Calculated properties

Task: estimate the SevenNet-0 (machine-learned potential) result for Ni3AgIn8 [P422].
Answer: G_VRH 9.16 GPa, Hill Young's modulus EH 25.93 GPa, maximum zone-centre vibrational frequency of the computational cell 166.7 1/cm, ΔH_mix relative to AgIn2 (I4/mcm) and NiIn2 (I4/mcm) 21.13 meV/atom, Poisson's ratio (Voigt–Reuss–Hill average) 0.415 and longitudinal wave velocity of the polycrystalline aggregate 2.773 km/s

Q: What does DFT-PBE give for a neutral cadmium-site vacancy in orthorhombic HgZnCd4Mg2Te8 [Imm2] (simulation box of 32 atoms) (remark: doubtful: the moment doesn't fit the electron count, so bands are partly filled on this k-mesh)?
A: The net spin magnetic moment per cell is 0.520 μB and the max. atomic spin moment ms is 0.061 μB.

Task: estimate the PW91 result for trigonal PtSeTe [P-3m1] (remark: doubtful: it includes the strain energy of another functional's geometry).
Answer: heat of formation -0.35 eV per atom

Task: estimate the DFT-PBEsol result for tetragonal Si4C3Ge [P-4m2].
Answer: density of states within about 0.4 eV of the Fermi energy 0.172 states/eV per atom

Q: What does PBE+D3 give for a neutral Mg vacancy (4-fold site) in Mg2Sn3O8 [P63mc] (26-atom cell, from the pure elements) (remark: doubtful: it includes the strain energy of another functional's geometry)?
A: The E_f is 9.02 eV.

Task: estimate the DFT-r2SCAN result for a neutral tin-site vacancy in hexagonal SnKP [P63mc] (simulation box of 24 atoms).
Answer: net spin magnetic moment per cell 1.996 μB and max. atomic spin moment ms 0.260 μB

Task: estimate the DFT-r2SCAN result for triclinic Ga9InY2N12 [P1] (remark: doubtful).
Answer: hole conductivity effective mass (directional harmonic mean) 3.299 mₑ

Q: What does PET-MAD-S 1.6+D3(BJ) (machine-learned potential) give for monoclinic Ga2In2Se3Te [Pm]?
A: The min. optical phonon freq. at Γ (imag. as negative) is 43.52 1/cm.

Task: estimate the DFT-PBEsol result for cubic InAgAu [F-43m].
Answer: density of states within about 0.2 eV of the Fermi energy 0.382 states/eV per atom, ⟨vF⟩ 11.53 10⁵ m/s, G_VRH 1.14 GPa, Hill Young's modulus EH 3.39 GPa, elastic stiffness constant C11 90.53 GPa and elastic stiffness constant C12 88.52 GPa

Task: estimate the PW91 result for B4 magnesium selenide(11-20) (10.5 Å thick).
Answer: E_surf 0.46 J m-2

Task: estimate the DFT-PBE result for monoclinic V2NbTaO10 [Pm].
Answer: heat of formation -2.45 eV per atom

Task: estimate the HSE06@PBE result for a freestanding sheet of ZnSiCl6.
Answer: ionization potential (IP) 8.62 eV

Q: What does DFT-PBE give for a mercury dopant on an indium site in orthorhombic SnInAg6 [Pmm2] (1 of 4 replaced)?
A: The energy of substitution is -0.02 eV.

Task: estimate the TPSS result for neutral phosphorus on the indium site in trigonal Al2GaInP4 [P3m1] (32-atom host supercell, chemical potentials taken from the elemental phases) (remark: doubtful: it includes the strain energy of another functional's geometry).
Answer: E_f 1.64 eV

Task: estimate the PET-OMAD-S (machine-learned potential) result for neutral indium on the arsenic site in cubic In4Sb3As [P-43m] (32-atom host supercell, chemical potentials taken from the elemental phases).
Answer: E_f 1.62 eV

Q: What does DFT-PBEsol give for rhombohedral SnGeSeTe [R3m]?
A: The bulk modulus B0 is 45 GPa.

Task: estimate the PET-OMat-S (machine-learned potential) result for monoclinic ZnCd2S3(1 0 0) [C2] (18.0 Å thick).
Answer: E_surf 0.36 J m-2

Q: What does RPBE+D3 give for a neutral Au vacancy in Li2AuP [P-3m1] (under +1.2% of biaxial strain in the (0001) plane (on the ordered crystal's own axes), 72-atom cell)?
A: The density of states within about 0.4 eV of the Fermi energy is 0.084 states/eV per atom.

Task: estimate the PBEsol+D3(BJ) result for orthorhombic AuRbS(1 0 0) [Cmcm] (9.9 Å thick).
Answer: E_surf 0.51 J m-2

Task: estimate the DFT-PBEsol result for tetragonal MgK2Cl4(1 0 0) [I4/mmm] (7.4 Å thick).
Answer: theoretical E_gap 4.23 eV

Task: estimate the DFT-PBE result for monoclinic In3AlGa4P8 [Pm] (remark: doubtful: it includes the strain energy of another functional's geometry).
Answer: ΔH_mix relative to GaAlP2 (Pm) and GaInP2 (Pm) 2.551 meV/atom

Task: estimate the mBJ result for a neutral F interstitial in Si5GeN8 [Pm] (28-atom cell) (remark: doubtful).
Answer: net spin magnetic moment per cell 0.241 μB and max. atomic spin moment ms 0.047 μB

Q: What does DFT-PBEsol give for orthorhombic Sn2CuAu(0 1 0) [Pnnm] (10.9 Å thick)?
A: The theoretical E_gap is 0.00 eV.

Task: estimate the HSE06@PBE result for clinoenstatite-type magnesium metagermanate(0 0 1) (10.3 Å thick).
Answer: ionization potential (IP) 8.00 eV

Task: estimate the DFT (LDA) result for Pb substituting for Ga in GaAl5N6 [R3] (1 in 4).
Answer: net spin magnetic moment per cell 0.926 μB and max. atomic spin moment ms 0.167 μB

Q: What does DFT-r2SCAN give for rhombohedral InSc2Y2N5 [R3m]?
A: The a is 3.335 Å and the c-axis lattice parameter is 40.36 Å.

Q: What does DFT-HSE06 give for neutral tin on the carbon site (site 1 of 3) in hexagonal tin carbide (SnC) [P63mc] (simulation box of 48 atoms)?
A: The theoretical widest DOS gap near the Fermi level EF is 0.294 eV and the theoretical E_LUMO − E_HOMO is 0.294 eV.

Q: What does r²SCAN+rVV10 give for trigonal ZnCdSSe [P3m1]?
A: The average volume per atom is 23.6 Å³/atom.

Task: estimate the DFT (LDA) result for tetragonal Ag4CsSe3 [P4/mmm].
Answer: a 4.240 Å and c-axis lattice parameter 10.33 Å

Task: estimate the DFT-PBE result for tetragonal Al2NiRu(1 1 0) [P4/mmm] (8.4 Å thick).
Answer: density of states within about 0.2 eV of the Fermi energy 0.541 states/eV per atom

Q: What does DFT-PBEsol give for an arsenic dopant on a sulfur site in rhombohedral InAgSSe [R3m] (1 of 7 replaced) (remark: doubtful)?
A: The density of states within about 0.4 eV of the Fermi energy is 0.306 states/eV per atom.

Task: estimate the DFT-PBE result for an aluminum dopant on a gallium site in monoclinic GaIn2Sb2As [Cm] (1 of 6 replaced).
Answer: energy of substitution -0.10 eV